Relaxed structures from a DFT study of TaI5 adsorbed on Si-terminated TaSi2(10-12) precovered with 13.8 H per nm²

They can include metastable forms and reference structures, such as a clean host or a free molecule. Learned potentials proposed many of the starting structures, and made any amorphous part.

A slab (H21I5Si60Ta28), relaxed in rev-vdW-DF2 with the first 45 atoms held:
114
Lattice="14.3049 0 0 -4.6427 10.6756 0 0 0 27.5" pbc="T T F"
Si 10.787 1.638 6
Si 6.519 2.264 6.038
Si -0.298 5.197 6
Si 9.74 5.822 6.038
Si 2.923 8.755 6
Si -1.344 9.381 6.038
Si 13.721 0.529 6.488
Si 2.636 4.087 6.488
Si 5.857 7.646 6.488
Ta 8.317 0.564 6.88
Si 4.068 1.101 6.86
Ta 11.538 4.123 6.88
Si 7.289 4.66 6.86
Ta 0.454 7.681 6.88
Si 10.509 8.218 6.86
Ta 0.257 3.004 7.31
Ta 3.478 6.563 7.31
Ta 6.698 10.121 7.31
Ta 1.67 0.107 7.74
Ta 4.891 3.665 7.74
Ta 8.112 7.224 7.74
Si 9.069 3.049 7.759
Si -2.015 6.607 7.759
Si 1.205 10.166 7.759
Si 12.182 1.921 8.132
Si 1.098 5.48 8.132
Si 4.319 9.038 8.132
Si 6.761 2.045 8.581
Si 2.493 2.671 8.62
Si 9.981 5.604 8.581
Si 5.714 6.229 8.62
Si -1.103 9.162 8.581
Si 8.935 9.788 8.62
Si 9.695 0.936 9.069
Si -1.389 4.494 9.069
Si 1.831 8.053 9.069
Si 0.042 1.508 9.442
Si 3.263 5.067 9.442
Si 6.483 8.625 9.442
Ta 4.291 0.971 9.461
Ta 7.512 4.53 9.461
Ta 10.733 8.088 9.461
Ta 10.536 3.411 9.891
Ta -0.548 6.97 9.891
Ta 2.672 10.528 9.891
Ta 11.946 0.503 10.299
Si 5.046 3.488 10.325
Ta 0.876 4.063 10.313
Si 8.255 6.999 10.326
Ta 4.084 7.638 10.301
Si -2.816 10.614 10.32
Si 8.192 2.285 10.706
Si 11.403 5.839 10.66
Si 0.32 9.405 10.677
Si 1.704 6.629 11.147
Si 12.778 3.062 11.151
Si 9.21 9.616 11.214
Si 4.931 10.166 11.159
Si 5.921 6.053 11.321
Si 2.713 2.501 11.501
Si 8.957 4.893 11.612
Si -2.195 8.467 11.645
Si 5.67 1.368 11.679
Ta 6.793 8.521 12.018
Ta 0.256 1.421 12.05
Si 10.354 1.908 12.094
Ta 3.485 5.004 12.056
Si -0.706 5.432 12.092
Si 2.552 8.975 12.107
Ta 3.388 0.145 12.426
Ta 6.641 3.763 12.368
Ta 9.726 7.351 12.491
Ta 11.199 4.42 12.83
Si 12.089 0.403 12.923
Ta 7.94 0.851 12.88
Ta 0.066 7.962 12.869
Si 0.984 3.904 12.988
Si 4.352 7.497 12.954
H 8.283 8.409 13.302
Si 4.386 3.015 13.44
Si 7.323 6.15 13.403
Si -3.731 10.011 13.418
Si -2.276 6.745 13.488
Si 0.999 10.297 13.498
Si 1.772 6.173 13.715
H 0.755 1.092 13.778
Si 12.979 2.744 13.793
H 3.829 4.617 13.829
Si 5.163 9.841 13.777
H 8.911 6.36 13.922
H -2.156 10.169 13.973
H 4.289 0.477 14.096
Si 8.468 3.248 14.11
H 5.952 3.619 14.083
H 10.68 7.593 14.141
H 9.996 3.805 14.25
H 8.845 1.607 14.381
H 11.831 5.353 14.435
H -1.208 7.567 14.396
H 0.836 8.879 14.411
H 6.706 0.416 14.45
H 4.01 2.592 14.816
H 6.783 6.521 14.753
H -4.217 9.807 14.821
H -1.05 2.433 15.245
H 5.519 9.567 15.217
H 2.135 5.902 15.253
H 8.26 3.51 15.577
I 1.723 3.145 16.616
I 4.841 5.306 16.653
I 2.661 8.413 16.917
I -0.448 6.197 17.066
Ta 2.235 5.741 17.268
I 2.405 5.567 19.898

A slab (H21I5Si60Ta28), relaxed in rev-vdW-DF2 with the first 45 atoms held:
114
Lattice="14.3049 0 0 -4.6427 10.6756 0 0 0 27.5" pbc="T T F"
Si 10.787 1.638 6
Si 6.519 2.264 6.038
Si -0.298 5.197 6
Si 9.74 5.822 6.038
Si 2.923 8.755 6
Si -1.344 9.381 6.038
Si 13.721 0.529 6.488
Si 2.636 4.087 6.488
Si 5.857 7.646 6.488
Ta 8.317 0.564 6.88
Si 4.068 1.101 6.86
Ta 11.538 4.123 6.88
Si 7.289 4.66 6.86
Ta 0.454 7.681 6.88
Si 10.509 8.218 6.86
Ta 0.257 3.004 7.31
Ta 3.478 6.563 7.31
Ta 6.698 10.121 7.31
Ta 1.67 0.107 7.74
Ta 4.891 3.665 7.74
Ta 8.112 7.224 7.74
Si 9.069 3.049 7.759
Si -2.015 6.607 7.759
Si 1.205 10.166 7.759
Si 12.182 1.921 8.132
Si 1.098 5.48 8.132
Si 4.319 9.038 8.132
Si 6.761 2.045 8.581
Si 2.493 2.671 8.62
Si 9.981 5.604 8.581
Si 5.714 6.229 8.62
Si -1.103 9.162 8.581
Si 8.935 9.788 8.62
Si 9.695 0.936 9.069
Si -1.389 4.494 9.069
Si 1.831 8.053 9.069
Si 0.042 1.508 9.442
Si 3.263 5.067 9.442
Si 6.483 8.625 9.442
Ta 4.291 0.971 9.461
Ta 7.512 4.53 9.461
Ta 10.733 8.088 9.461
Ta 10.536 3.411 9.891
Ta -0.548 6.97 9.891
Ta 2.672 10.528 9.891
Ta 11.945 0.503 10.299
Si 5.029 3.483 10.331
Ta 0.864 4.061 10.299
Si 8.261 6.998 10.32
Ta 4.083 7.632 10.303
Si -2.813 10.614 10.321
Si 8.189 2.284 10.703
Si 11.409 5.839 10.658
Si 0.309 9.41 10.667
Si 12.777 3.065 11.142
Si 9.218 9.617 11.207
Si 4.93 10.176 11.154
Si 5.94 6.036 11.261
Si 1.701 6.619 11.255
Si 2.716 2.496 11.467
Si 8.957 4.897 11.607
Si -2.21 8.472 11.647
Si 5.682 1.359 11.675
Ta 6.812 8.526 12.009
Ta 0.246 1.425 12.053
Si 10.343 1.921 12.086
Ta 3.497 4.992 12.072
Si -0.689 5.437 12.105
Si 2.52 8.965 12.098
Ta 3.398 0.154 12.434
Ta 6.637 3.765 12.359
Ta 9.715 7.35 12.49
Ta 11.192 4.416 12.821
Ta 0.028 7.966 12.846
Si 12.089 0.416 12.913
Ta 7.95 0.857 12.886
Si 4.471 7.739 12.908
Si 0.992 3.845 12.953
H 8.282 8.422 13.306
Si 4.406 2.94 13.418
Si 7.311 6.156 13.385
Si -3.716 10.016 13.411
H 4.137 6.286 13.516
Si -2.289 6.744 13.48
Si 1 10.275 13.505
H 0.736 1.074 13.778
Si 12.902 2.696 13.789
H 3.659 4.42 13.821
Si 5.302 10.02 13.821
H 8.89 6.364 13.919
Si 1.51 5.959 13.982
H -2.149 10.189 13.982
H 4.292 0.455 14.107
Si 8.467 3.271 14.099
H 5.952 3.629 14.068
H 10.666 7.576 14.142
H 9.994 3.84 14.252
H 8.829 1.632 14.392
H 11.819 5.347 14.418
H -1.236 7.6 14.373
H 0.844 8.841 14.391
H 6.707 0.397 14.45
H 6.757 6.516 14.733
H 4.1 2.529 14.816
H -4.203 9.786 14.81
H 13.17 2.387 15.241
H 5.631 9.661 15.249
H 8.259 3.542 15.565
I 1.661 3.038 16.326
I 4.763 5.211 16.497
I 2.635 8.333 16.551
Ta 2.104 5.674 16.849
I -0.613 6.11 16.9
I 2.199 5.55 19.521

A slab (H21I5Si60Ta28), relaxed in rev-vdW-DF2 with the first 45 atoms held:
114
Lattice="14.3049 0 0 -4.6427 10.6756 0 0 0 27.5" pbc="T T F"
Si 10.787 1.638 6
Si 6.519 2.264 6.038
Si -0.298 5.197 6
Si 9.74 5.822 6.038
Si 2.923 8.755 6
Si -1.344 9.381 6.038
Si 13.721 0.529 6.488
Si 2.636 4.087 6.488
Si 5.857 7.646 6.488
Ta 8.317 0.564 6.88
Si 4.068 1.101 6.86
Ta 11.538 4.123 6.88
Si 7.289 4.66 6.86
Ta 0.454 7.681 6.88
Si 10.509 8.218 6.86
Ta 0.257 3.004 7.31
Ta 3.478 6.563 7.31
Ta 6.698 10.121 7.31
Ta 1.67 0.107 7.74
Ta 4.891 3.665 7.74
Ta 8.112 7.224 7.74
Si 9.069 3.049 7.759
Si -2.015 6.607 7.759
Si 1.205 10.166 7.759
Si 12.182 1.921 8.132
Si 1.098 5.48 8.132
Si 4.319 9.038 8.132
Si 6.761 2.045 8.581
Si 2.493 2.671 8.62
Si 9.981 5.604 8.581
Si 5.714 6.229 8.62
Si -1.103 9.162 8.581
Si 8.935 9.788 8.62
Si 9.695 0.936 9.069
Si -1.389 4.494 9.069
Si 1.831 8.053 9.069
Si 0.042 1.508 9.442
Si 3.263 5.067 9.442
Si 6.483 8.625 9.442
Ta 4.291 0.971 9.461
Ta 7.512 4.53 9.461
Ta 10.733 8.088 9.461
Ta 10.536 3.411 9.891
Ta -0.548 6.97 9.891
Ta 2.672 10.528 9.891
Ta 11.95 0.505 10.307
Si 5.045 3.489 10.324
Ta 0.874 4.068 10.303
Si 8.256 6.995 10.329
Ta 4.084 7.636 10.298
Si -2.816 10.611 10.319
Si 8.193 2.288 10.708
Si 11.403 5.835 10.667
Si 0.318 9.407 10.672
Si 4.932 10.164 11.141
Si 12.777 3.065 11.154
Si 1.707 6.636 11.151
Si 9.209 9.611 11.22
Si 5.922 6.047 11.317
Si 2.714 2.498 11.471
Si 8.954 4.884 11.621
Si 5.671 1.365 11.665
Si -2.202 8.467 11.657
Ta 0.258 1.421 12.049
Ta 3.481 5.006 12.05
Ta 6.789 8.513 12.027
Si 10.358 1.908 12.097
Si -0.703 5.433 12.096
Si 2.553 8.977 12.101
Ta 3.395 0.151 12.425
Ta 6.629 3.753 12.373
Ta 9.722 7.342 12.499
Ta 11.21 4.415 12.845
Si 12.105 0.434 12.949
Ta 7.933 0.849 12.87
Si 1.026 3.938 12.939
Ta 0.067 7.969 12.866
Si 4.331 7.485 12.964
H 8.285 8.409 13.303
Si 4.343 3.008 13.447
Si 7.314 6.139 13.401
Si -3.703 10.017 13.402
Si -2.277 6.743 13.496
Si 1.001 10.299 13.489
Si 5.169 9.875 13.69
H 0.786 1.106 13.769
Si -1.194 2.858 13.815
H 3.843 4.643 13.815
Si 1.801 6.2 13.778
H 8.897 6.357 13.93
H -2.133 10.188 13.975
H 4.297 0.517 14.078
Si 8.453 3.244 14.123
H 5.919 3.547 14.086
H 10.679 7.583 14.151
H 9.981 3.799 14.252
H 6.688 0.452 14.423
H 8.842 1.616 14.371
H -1.189 7.526 14.42
H 0.876 8.859 14.403
H 11.828 5.354 14.45
H 3.913 2.649 14.832
H 6.759 6.469 14.757
H -4.176 9.8 14.805
H 2.086 5.942 15.235
H 5.45 9.537 15.232
H -0.827 2.588 15.253
H 8.244 3.498 15.59
I 4.679 6.938 16.649
I 8.084 8.631 16.586
I 10.967 1.335 16.785
I 2.982 10.267 17.174
Ta 5.582 9.434 17.255
I 5.835 9.277 19.879

A slab (H21I5Si60Ta28), relaxed in rev-vdW-DF2 with the first 45 atoms held:
114
Lattice="14.3049 0 0 -4.6427 10.6756 0 0 0 27.5" pbc="T T F"
Si 10.787 1.638 6
Si 6.519 2.264 6.038
Si -0.298 5.197 6
Si 9.74 5.822 6.038
Si 2.923 8.755 6
Si -1.344 9.381 6.038
Si 13.721 0.529 6.488
Si 2.636 4.087 6.488
Si 5.857 7.646 6.488
Ta 8.317 0.564 6.88
Si 4.068 1.101 6.86
Ta 11.538 4.123 6.88
Si 7.289 4.66 6.86
Ta 0.454 7.681 6.88
Si 10.509 8.218 6.86
Ta 0.257 3.004 7.31
Ta 3.478 6.563 7.31
Ta 6.698 10.121 7.31
Ta 1.67 0.107 7.74
Ta 4.891 3.665 7.74
Ta 8.112 7.224 7.74
Si 9.069 3.049 7.759
Si -2.015 6.607 7.759
Si 1.205 10.166 7.759
Si 12.182 1.921 8.132
Si 1.098 5.48 8.132
Si 4.319 9.038 8.132
Si 6.761 2.045 8.581
Si 2.493 2.671 8.62
Si 9.981 5.604 8.581
Si 5.714 6.229 8.62
Si -1.103 9.162 8.581
Si 8.935 9.788 8.62
Si 9.695 0.936 9.069
Si -1.389 4.494 9.069
Si 1.831 8.053 9.069
Si 0.042 1.508 9.442
Si 3.263 5.067 9.442
Si 6.483 8.625 9.442
Ta 4.291 0.971 9.461
Ta 7.512 4.53 9.461
Ta 10.733 8.088 9.461
Ta 10.536 3.411 9.891
Ta -0.548 6.97 9.891
Ta 2.672 10.528 9.891
Ta 11.94 0.502 10.301
Si 5.041 3.483 10.311
Ta 0.873 4.06 10.305
Si 8.261 7.003 10.328
Ta 4.083 7.636 10.293
Si -2.825 10.612 10.319
Si 8.191 2.291 10.698
Si 11.397 5.838 10.663
Si 0.319 9.398 10.676
Si 1.7 6.635 11.142
Si 4.929 10.162 11.146
Si 12.78 3.064 11.249
Si 9.211 9.618 11.234
Si 5.928 6.054 11.301
Si 2.737 2.483 11.393
Si 8.946 4.891 11.606
Si 5.69 1.367 11.654
Si -2.2 8.461 11.672
Ta 3.512 5.012 12.03
Ta 6.78 8.522 12.035
Ta 0.271 1.426 12.06
Si 10.361 1.918 12.097
Si -0.723 5.413 12.119
Si 2.535 8.989 12.081
Ta 6.617 3.76 12.344
Ta 3.408 0.162 12.419
Ta 9.71 7.343 12.501
Ta 11.16 4.412 12.83
Si 12.048 0.32 12.936
Ta 7.946 0.852 12.865
Si 1.179 4.183 12.923
Si 4.317 7.516 12.925
Ta 0.088 7.975 12.884
H 8.251 8.386 13.328
Si 4.325 2.991 13.411
Si 7.277 6.13 13.418
Si -3.62 9.985 13.363
H 0.795 2.747 13.534
Si -2.288 6.722 13.513
Si 1.01 10.309 13.494
H 0.483 0.877 13.802
H 3.978 4.69 13.772
Si 2.104 6.513 13.812
Si 5.071 9.799 13.78
H 8.862 6.333 13.918
Si 12.571 2.415 14.007
H 5.915 3.462 14.044
H -2.087 10.287 13.997
H 4.312 0.54 14.068
Si 8.411 3.264 14.092
H 9.89 3.91 14.231
H 10.663 7.497 14.178
H 6.716 0.426 14.443
H 8.833 1.63 14.366
H 11.796 5.33 14.442
H -1.191 7.496 14.427
H 0.846 8.894 14.429
H 3.896 2.688 14.807
H 6.715 6.493 14.765
H -4.037 9.621 14.752
H 5.394 9.522 15.227
H 2.434 6.205 15.25
H 8.158 3.529 15.547
I -0.292 4.699 16.346
I 1.665 1.47 16.414
I 8.079 10.163 16.441
Ta 13.342 2.095 16.84
I 10.689 2.718 17.025
I -0.704 2.152 19.506

A slab (H21I5Si60Ta28), relaxed in rev-vdW-DF2 with the first 45 atoms held:
114
Lattice="14.3049 0 0 -4.6427 10.6756 0 0 0 27.5" pbc="T T F"
Si 10.787 1.638 6
Si 6.519 2.264 6.038
Si -0.298 5.197 6
Si 9.74 5.822 6.038
Si 2.923 8.755 6
Si -1.344 9.381 6.038
Si 13.721 0.529 6.488
Si 2.636 4.087 6.488
Si 5.857 7.646 6.488
Ta 8.317 0.564 6.88
Si 4.068 1.101 6.86
Ta 11.538 4.123 6.88
Si 7.289 4.66 6.86
Ta 0.454 7.681 6.88
Si 10.509 8.218 6.86
Ta 0.257 3.004 7.31
Ta 3.478 6.563 7.31
Ta 6.698 10.121 7.31
Ta 1.67 0.107 7.74
Ta 4.891 3.665 7.74
Ta 8.112 7.224 7.74
Si 9.069 3.049 7.759
Si -2.015 6.607 7.759
Si 1.205 10.166 7.759
Si 12.182 1.921 8.132
Si 1.098 5.48 8.132
Si 4.319 9.038 8.132
Si 6.761 2.045 8.581
Si 2.493 2.671 8.62
Si 9.981 5.604 8.581
Si 5.714 6.229 8.62
Si -1.103 9.162 8.581
Si 8.935 9.788 8.62
Si 9.695 0.936 9.069
Si -1.389 4.494 9.069
Si 1.831 8.053 9.069
Si 0.042 1.508 9.442
Si 3.263 5.067 9.442
Si 6.483 8.625 9.442
Ta 4.291 0.971 9.461
Ta 7.512 4.53 9.461
Ta 10.733 8.088 9.461
Ta 10.536 3.411 9.891
Ta -0.548 6.97 9.891
Ta 2.672 10.528 9.891
Ta 11.95 0.506 10.301
Si 5.034 3.433 10.334
Ta 0.858 4.064 10.27
Si 8.268 7.043 10.32
Ta 4.091 7.636 10.292
Si -2.823 10.59 10.343
Si 8.177 2.284 10.663
Si 11.405 5.846 10.675
Si 0.327 9.417 10.72
Si 4.916 10.178 11.144
Si 2.713 2.458 11.213
Si 12.797 3.072 11.158
Si 5.976 6.042 11.217
Si 1.699 6.602 11.152
Si 9.148 9.601 11.384
Si -2.146 8.469 11.626
Si 5.696 1.334 11.689
Si 8.881 4.913 11.669
Ta 0.275 1.427 12.049
Ta 3.547 4.953 12.029
Ta 6.703 8.536 12.035
Si 10.392 1.87 12.086
Si -0.627 5.397 12.122
Si 2.493 9.022 12.084
Ta 9.862 7.299 12.427
Ta 3.352 0.233 12.452
Ta 6.51 3.782 12.509
Ta 7.977 0.836 12.841
Si 12.095 0.312 12.94
Si 1.139 3.839 12.914
Ta 11.152 4.399 12.867
Si 4.268 7.554 12.916
Ta 0.088 7.965 12.903
H 5.062 4.864 13.303
Si 4.031 2.742 13.409
Si 7.413 6.463 13.398
Si -3.695 10.009 13.428
Si 8.811 3.178 13.486
Si -2.196 6.722 13.476
Si 2.008 6.365 13.616
H 0.606 1.05 13.813
Si 12.796 2.508 13.771
H 7.185 8.191 13.766
Si 5.116 9.834 13.798
H 5.617 2.804 13.947
H 3.311 1.332 13.978
H 8.974 6.695 13.986
H -2.067 10.09 13.971
Si 0.813 10.377 13.978
H 10.777 7.66 14.062
H 7.471 4.014 14.156
H 7.029 0.168 14.338
H 8.617 1.79 14.427
H 9.905 3.955 14.417
H 11.973 5.282 14.401
H -1.153 7.525 14.45
H 0.909 8.784 14.447
H 6.961 6.221 14.805
H -4.191 9.773 14.823
H 3.637 3.212 14.918
H 13.101 2.289 15.233
H 5.453 9.556 15.245
H 5.165 0.141 15.389
I 0.964 4.388 16.163
I 4.256 6.065 16.27
I 2.542 1.006 16.879
I 6.031 2.747 16.999
Ta 3.454 3.551 17
I 3.128 3.965 19.588

A slab (H21I5Si60Ta28), relaxed in rev-vdW-DF2 with the first 45 atoms held:
114
Lattice="14.3049 0 0 -4.6427 10.6756 0 0 0 27.5" pbc="T T F"
Si 10.787 1.638 6
Si 6.519 2.264 6.038
Si -0.298 5.197 6
Si 9.74 5.822 6.038
Si 2.923 8.755 6
Si -1.344 9.381 6.038
Si 13.721 0.529 6.488
Si 2.636 4.087 6.488
Si 5.857 7.646 6.488
Ta 8.317 0.564 6.88
Si 4.068 1.101 6.86
Ta 11.538 4.123 6.88
Si 7.289 4.66 6.86
Ta 0.454 7.681 6.88
Si 10.509 8.218 6.86
Ta 0.257 3.004 7.31
Ta 3.478 6.563 7.31
Ta 6.698 10.121 7.31
Ta 1.67 0.107 7.74
Ta 4.891 3.665 7.74
Ta 8.112 7.224 7.74
Si 9.069 3.049 7.759
Si -2.015 6.607 7.759
Si 1.205 10.166 7.759
Si 12.182 1.921 8.132
Si 1.098 5.48 8.132
Si 4.319 9.038 8.132
Si 6.761 2.045 8.581
Si 2.493 2.671 8.62
Si 9.981 5.604 8.581
Si 5.714 6.229 8.62
Si -1.103 9.162 8.581
Si 8.935 9.788 8.62
Si 9.695 0.936 9.069
Si -1.389 4.494 9.069
Si 1.831 8.053 9.069
Si 0.042 1.508 9.442
Si 3.263 5.067 9.442
Si 6.483 8.625 9.442
Ta 4.291 0.971 9.461
Ta 7.512 4.53 9.461
Ta 10.733 8.088 9.461
Ta 10.536 3.411 9.891
Ta -0.548 6.97 9.891
Ta 2.672 10.528 9.891
Ta 11.948 0.504 10.302
Si 5.046 3.487 10.325
Ta 0.875 4.067 10.311
Si 8.255 6.994 10.331
Ta 4.085 7.638 10.296
Si -2.814 10.609 10.323
Si 8.189 2.287 10.708
Si 11.403 5.836 10.665
Si 0.317 9.408 10.673
Si 12.776 3.064 11.152
Si 1.707 6.634 11.154
Si 9.211 9.612 11.215
Si 4.933 10.166 11.156
Si 5.923 6.05 11.32
Si 2.713 2.496 11.474
Si 8.954 4.887 11.619
Si 5.67 1.362 11.679
Si -2.202 8.464 11.655
Ta 0.259 1.421 12.047
Ta 3.486 5.008 12.046
Ta 6.795 8.517 12.019
Si 10.353 1.908 12.09
Si -0.708 5.429 12.092
Si 2.551 8.974 12.091
Ta 3.391 0.145 12.439
Ta 6.629 3.754 12.379
Ta 9.715 7.348 12.506
Ta 11.203 4.413 12.839
Si 12.092 0.417 12.93
Ta 7.941 0.842 12.876
Si 4.347 7.504 12.94
Ta 0.067 7.958 12.857
Si 1.012 3.932 12.964
H 8.276 8.414 13.314
Si 4.338 3.002 13.426
Si 7.289 6.139 13.43
Si -3.736 10.007 13.409
Si -2.275 6.741 13.494
Si 1.007 10.286 13.491
H 0.772 1.093 13.771
Si 13.042 2.787 13.803
H 3.845 4.638 13.808
Si 1.804 6.187 13.791
Si 5.175 9.847 13.776
H 8.878 6.351 13.934
H -2.163 10.153 13.975
H 4.305 0.487 14.109
Si 8.463 3.238 14.113
H 5.911 3.528 14.085
H 10.682 7.583 14.154
H 9.991 3.797 14.253
H 6.723 0.386 14.448
H 8.846 1.6 14.376
H 11.829 5.349 14.445
H -1.175 7.513 14.412
H 0.881 8.834 14.378
H 3.885 2.635 14.799
H 6.737 6.495 14.783
H -4.229 9.797 14.809
H 2.141 5.978 15.249
H 5.507 9.563 15.222
H -0.955 2.489 15.254
H 8.263 3.491 15.583
I 1.886 1.549 16.728
I 5.571 1.957 17.253
I -2.474 8.54 17.257
I 1.22 8.934 17.394
Ta -0.842 10.65 17.789
I 3.537 0.196 20.368

A slab (H21I5Si60Ta28), relaxed in rev-vdW-DF2 with the first 45 atoms held:
114
Lattice="14.3049 0 0 -4.6427 10.6756 0 0 0 27.5" pbc="T T F"
Si 10.787 1.638 6
Si 6.519 2.264 6.038
Si -0.298 5.197 6
Si 9.74 5.822 6.038
Si 2.923 8.755 6
Si -1.344 9.381 6.038
Si 13.721 0.529 6.488
Si 2.636 4.087 6.488
Si 5.857 7.646 6.488
Ta 8.317 0.564 6.88
Si 4.068 1.101 6.86
Ta 11.538 4.123 6.88
Si 7.289 4.66 6.86
Ta 0.454 7.681 6.88
Si 10.509 8.218 6.86
Ta 0.257 3.004 7.31
Ta 3.478 6.563 7.31
Ta 6.698 10.121 7.31
Ta 1.67 0.107 7.74
Ta 4.891 3.665 7.74
Ta 8.112 7.224 7.74
Si 9.069 3.049 7.759
Si -2.015 6.607 7.759
Si 1.205 10.166 7.759
Si 12.182 1.921 8.132
Si 1.098 5.48 8.132
Si 4.319 9.038 8.132
Si 6.761 2.045 8.581
Si 2.493 2.671 8.62
Si 9.981 5.604 8.581
Si 5.714 6.229 8.62
Si -1.103 9.162 8.581
Si 8.935 9.788 8.62
Si 9.695 0.936 9.069
Si -1.389 4.494 9.069
Si 1.831 8.053 9.069
Si 0.042 1.508 9.442
Si 3.263 5.067 9.442
Si 6.483 8.625 9.442
Ta 4.291 0.971 9.461
Ta 7.512 4.53 9.461
Ta 10.733 8.088 9.461
Ta 10.536 3.411 9.891
Ta -0.548 6.97 9.891
Ta 2.672 10.528 9.891
Si 5.042 3.446 10.308
Si 8.279 7.044 10.304
Ta 4.073 7.629 10.313
Si -2.81 10.589 10.331
Ta 11.944 0.504 10.36
Ta 0.871 4.063 10.358
Si 8.165 2.289 10.671
Si 11.407 5.846 10.697
Si 0.304 9.4 10.742
Si 2.813 2.451 11.128
Si 12.775 3.06 11.145
Si 4.909 10.164 11.132
Si 5.992 6.056 11.175
Si 1.685 6.604 11.168
Si 9.235 9.573 11.2
Si 8.922 4.904 11.632
Si -2.137 8.449 11.648
Si 5.723 1.327 11.661
Si 10.303 1.858 11.991
Ta 3.57 4.99 12.004
Si -0.711 5.384 12.031
Si 2.5 9.001 12.019
Ta 0.307 1.448 12.134
Ta 6.748 8.567 12.103
Ta 3.369 0.217 12.442
Ta 9.842 7.292 12.399
Ta 6.529 3.8 12.454
Ta 7.978 0.86 12.864
Ta 11.19 4.378 12.904
Si 12.32 0.384 12.972
Si 1.298 3.889 13.006
Si 4.34 7.573 12.98
Ta 0.105 7.835 12.983
H 1.572 2.283 13.322
H 5.027 4.8 13.298
Si 8.823 3.218 13.444
Si 7.386 6.394 13.396
H 7.949 9.502 13.362
Si -3.636 9.939 13.379
Si 4.064 2.798 13.466
Si -2.228 6.751 13.525
Si 0.945 10.313 13.603
Si 2.26 6.467 13.66
Si 5.125 9.882 13.676
Si -1.054 3.011 13.787
H 7.021 8.034 13.818
H 0.473 0.873 13.852
H 5.676 2.827 13.88
H 3.566 1.236 13.981
H 11.588 2.902 13.977
H 0.618 6.308 13.984
H 8.948 6.62 13.952
H -2.063 10.175 13.995
H 7.456 4.04 14.113
H 10.778 7.559 14.124
H 11.638 0.758 14.277
H 9.84 4.023 14.415
H 11.902 5.35 14.435
H 0.953 4.157 14.468
H 6.92 6.174 14.808
H -4.101 9.648 14.779
H 3.704 3.14 14.891
Ta 2.578 8.979 15.031
H -0.823 2.806 15.264
I 7.401 1.142 15.661
I -0.16 8.31 15.798
I 2.881 6.202 16.136
I 5.397 9.259 16.184
I 2.291 9.262 18.046
